* trigonal ordered Ge0.9375Si0.0625 (space group P3m1), +2.4% biaxial strain in the (0001) plane, other dimensions held: DFT (PBE) average of the two in-plane principal stresses (tension taken as positive) 3.356 GPa
* ordered Hf0.5Zr0.5S2, two-dimensional crystal, +3% uniaxial strain in its plane, at right angles to a shortest lattice vector: GLLB-SC (remark: doubtful) average electron effective mass 0.52 mₑ
* CuBiF4 (space group R-3m), at 5 GPa: DFT (r2SCAN) relative volume variation -5.792 %
* monoclinic BiInSc2O6 (space group Cm): DFT (LDA) calculated minimum direct energy gap 2.608 eV
* orthorhombic NiCo7 (space group Pmm2): DFT (r2SCAN) total magnetic moment per atom 1.62 Bohr magnetons per atom
* orthorhombic In2Sc2YN5 (space group Imm2), +1% biaxial strain in the (001) plane: optB88-vdW average electron effective mass 0.28 mₑ
* trigonal ordered MgSe0.75Te0.25 (space group P3m1), +0.8% uniaxial strain along [1-100]: PET-MAD-S 1.6 (machine-learned potential) volume 28.2 A^3/atom
* hexagonal ordered Ge1.5Si1.5N4 (space group P-6), -0.75% biaxial strain in the (0001) plane: HSE06@PBE calculated bandgap 4.74 eV
* trigonal MoNbS4 (space group P-3m1), +0.8% biaxial strain in the (0001) plane: DFT (LDA) (remark: doubtful: the average over energy may be far from the value at the Fermi level itself, and can even change the other way) D(E) averaged from about 0.4 eV below to about 0.4 eV above EF 0.358 states/eV per atom
* hexagonal Ti2Zr3Si3 (space group P6_3/mcm): r2SCAN+rVV10 D(E) averaged from about 0.4 eV below to about 0.4 eV above EF 0.538 states/eV per atom
* monoclinic Ta2Fe2Zn2O9 (space group C2): PBE+U ΔEf -2.44 eV atom⁻¹
* hexagonal Os3LuB2 (space group P6/mmm), +1.6% biaxial strain in the (10-10) plane: DFT (r2SCAN) c 3.059 Å, calculated density 15.93 g/cc, average distance from each atom to its closest neighbor 2.346 Å, shortest bond length from B to its first coordination sphere 2.202 Å, longest B bond length in the first coordination shell 2.205 Å, strain component in the direction normal to (10-10) -1.440 % [observed: unstrained Os3LuB2 (hexagonal CeCo3B2 type, P6/mmm): a = 5.457, c = 3.052 Å]
* rhombohedral SnHfZnMgO6 (space group R3), -1.2% uniaxial strain along [0001]: SCAN strain energy per atom 1.192 meV/atom, uniaxial tensile stress (negative in compression) -2.620 GPa
* Ni2AgSn (space group Fm-3m), +2.4% biaxial strain in the (111) plane: DFT (PBE) a 6.259 Å, calculated density 9.326 g/cc, average distance from each atom to its closest neighbor 2.628 Å, shortest bond length from Sn to its first coordination sphere 2.618 Å, longest Sn bond length in the first coordination shell 2.741 Å, strain component in the direction normal to (111) -1.590 %
* thortveitite-type indium disilicate: DFT (r2SCAN) average distance from the In site to its 6 nearest neighbors 2.179 Å
* GeSSe, two-dimensional crystal, +1.5% biaxial strain in its plane: hybrid DFT (HSE06) (remark: doubtful) IP 6.73 eV